DFT results

When TaCrMn4 (F-43m) is calculated with DFT (r2SCAN), the ε2^inter(3 eV) is 20 and the ε2^inter(5 eV) is 10.
We ran DFT (r2SCAN) on Ga2In2AgMg5 (P4/mbm, #127) and found that its ε2^inter(3 eV) is 9.5 and its ε2^inter(5 eV) is 1.8.
When ordered Mg2PtIn0.5Ga0.5 (P-6m2, #187) is calculated with DFT (r2SCAN), the ε2^inter(0.5 eV) is 18, the ε2^inter(0.75 eV) is 26, the ε2^inter(1 eV) is 19, the ε2^inter(1.25 eV) is 13, the ε2^inter(1.5 eV) is 10 and the ε2^inter(2 eV) is 17.
We ran DFT (r2SCAN) on PdPt3Cu2 (Fddd) and found that its ε2^inter(3 eV) is 12 and its ε2^inter(5 eV) is 5.0.
We ran DFT (r2SCAN) on GaRh2LaGe (I4mm, #107) and found that its ε2^inter(0.5 eV) is 26, its ε2^inter(0.75 eV) is 32, its ε2^inter(1 eV) is 33, its ε2^inter(1.25 eV) is 23, its ε2^inter(1.5 eV) is 17 and its ε2^inter(2 eV) is 14.
We ran DFT (r2SCAN) on Ga4Eu3Ge6 (C2/m, #12) and found that its ε2^inter(3 eV) is 26 and its ε2^inter(5 eV) is 8.6.
When L12 Pt3Zr (Pm-3m, #221) is calculated with DFT (r2SCAN), the ε2^inter(3 eV) is 33 and the ε2^inter(5 eV) is 10.
We ran r2SCAN+rVV10 on Y3CaSr3Se8 (R-3m, #166) and found that its ε2^inter(3 eV) is 0.33 and its ε2^inter(5 eV) is 4.9.
We ran DFT (r2SCAN) on ZrHf2Sb (Cmcm, #63) and found that its ε2^inter(0.5 eV) is 29, its ε2^inter(0.75 eV) is 24, its ε2^inter(1 eV) is 25, its ε2^inter(1.25 eV) is 27, its ε2^inter(1.5 eV) is 30 and its ε2^inter(2 eV) is 23.
We ran DFT (r2SCAN) on Rh6CaSiAs3 (P-6m2, #187) and found that its ε2^inter(3 eV) is 15 and its ε2^inter(5 eV) is 8.6.
When Ca5Ge2P (Pbam, #55) is calculated with DFT (r2SCAN), the ε2^inter(3 eV) is 8.9 and the ε2^inter(5 eV) is 5.0.
We ran DFT (r2SCAN) on ordered Sr0.5Ca0.5AlSi (P-3m1, #164) and found that its ε2^inter(3 eV) is 14 and its ε2^inter(5 eV) is 6.7.
We ran DFT (r2SCAN) on Zn2AgMn (Fm-3m, #225) and found that its ε2^inter(0.5 eV) is 12, its ε2^inter(0.75 eV) is 8.5, its ε2^inter(1 eV) is 7.6, its ε2^inter(1.25 eV) is 19, its ε2^inter(1.5 eV) is 14 and its ε2^inter(2 eV) is 5.7.
We ran DFT (r2SCAN) on CuNiBaGe2 (I-4m2, #119) and found that its ε2^inter(3 eV) is 8.3 and its ε2^inter(5 eV) is 7.4.
We ran DFT (r2SCAN) on CoTi2Zr (Cmcm, #63) and found that its ε2^inter(0.5 eV) is 44, its ε2^inter(0.75 eV) is 32, its ε2^inter(1 eV) is 32, its ε2^inter(1.25 eV) is 35, its ε2^inter(1.5 eV) is 30 and its ε2^inter(2 eV) is 27.
We ran DFT (r2SCAN) on Zn2Ir4FeHf (P4/mmm, #123) and found that its ε2^inter(3 eV) is 23 and its ε2^inter(5 eV) is 11.
When Sn2In3Rh6B2 (P-62m, #189) is calculated with DFT (r2SCAN), the ε2^inter(0.5 eV) is 52, the ε2^inter(0.75 eV) is 53, the ε2^inter(1 eV) is 39, the ε2^inter(1.25 eV) is 23, the ε2^inter(1.5 eV) is 21 and the ε2^inter(2 eV) is 15.
When In2Pt6H (Fm-3m, #225) is calculated with DFT (r2SCAN), the ε2^inter(3 eV) is 13 and the ε2^inter(5 eV) is 6.2.
When Al3CuPt4La2 (P-4m2, #115) is calculated with DFT (r2SCAN), the ε2^inter(0.5 eV) is 83, the ε2^inter(0.75 eV) is 49, the ε2^inter(1 eV) is 30, the ε2^inter(1.25 eV) is 24, the ε2^inter(1.5 eV) is 21 and the ε2^inter(2 eV) is 14.
When Al2Pd5Ca3 (P4/mbm, #127) is calculated with DFT (r2SCAN), the ε2^inter(0.5 eV) is 70, the ε2^inter(0.75 eV) is 45, the ε2^inter(1 eV) is 32, the ε2^inter(1.25 eV) is 19, the ε2^inter(1.5 eV) is 11 and the ε2^inter(2 eV) is 6.9.
We ran DFT (r2SCAN) on Ni2LaP2 (I4/mmm, #139) and found that its ε2^inter(3 eV) is 9.7 and its ε2^inter(5 eV) is 8.9.
When Sc8P4S3 (C2/m, #12) is calculated with DFT (r2SCAN), the ε2^inter(0.5 eV) is 43, the ε2^inter(0.75 eV) is 20, the ε2^inter(1 eV) is 20, the ε2^inter(1.25 eV) is 12, the ε2^inter(1.5 eV) is 8.2 and the ε2^inter(2 eV) is 5.1.
When Cr3WV2 (Cmmm, #65) is calculated with DFT (r2SCAN), the ε2^inter(3 eV) is 30 and the ε2^inter(5 eV) is 13.
When Al3IrHf3Ge2 (P-62m, #189) is calculated with DFT (r2SCAN), the ε2^inter(3 eV) is 20 and the ε2^inter(5 eV) is 13.
When Al5RhCr (P4/mmm, #123) is calculated with DFT (r2SCAN), the ε2^inter(3 eV) is 14 and the ε2^inter(5 eV) is 9.8.
We ran DFT (r2SCAN) on Al2Ta (Cmcm, #63) and found that its ε2^inter(3 eV) is 15 and its ε2^inter(5 eV) is 13.
We ran DFT (r2SCAN) on CuIrTi2 (Cmcm, #63) and found that its ε2^inter(3 eV) is 15 and its ε2^inter(5 eV) is 13.
We ran DFT (r2SCAN) on Cu3RhY2 (Fmmm, #69) and found that its ε2^inter(0.5 eV) is 57, its ε2^inter(0.75 eV) is 50, its ε2^inter(1 eV) is 27, its ε2^inter(1.25 eV) is 21, its ε2^inter(1.5 eV) is 20 and its ε2^inter(2 eV) is 20.
When Zn4AuPt3Ca2 (P-4m2, #115) is calculated with DFT (r2SCAN), the ε2^inter(3 eV) is 8.4 and the ε2^inter(5 eV) is 4.6.
When Zn2AuBaP (I4mm, #107) is calculated with DFT (r2SCAN), the ε2^inter(0.5 eV) is 11, the ε2^inter(0.75 eV) is 10, the ε2^inter(1 eV) is 7.9, the ε2^inter(1.25 eV) is 6.2, the ε2^inter(1.5 eV) is 11 and the ε2^inter(2 eV) is 16.
We ran DFT (r2SCAN) on ordered SrGa3.5Al0.5 (P-4m2, #115) and found that its ε2^inter(0.5 eV) is 41, its ε2^inter(0.75 eV) is 23, its ε2^inter(1 eV) is 18, its ε2^inter(1.25 eV) is 17, its ε2^inter(1.5 eV) is 21 and its ε2^inter(2 eV) is 30.
When AuPdLaSi2 (I-4m2, #119) is calculated with DFT (r2SCAN), the ε2^inter(0.5 eV) is 16, the ε2^inter(0.75 eV) is 24, the ε2^inter(1 eV) is 24, the ε2^inter(1.25 eV) is 17, the ε2^inter(1.5 eV) is 14 and the ε2^inter(2 eV) is 14.